HSE03+SOC run on BaPt₂Al₂(100) in P4/nmm, No. 129, 11.1 Å slab finished: vacuum work function = 3.32 eV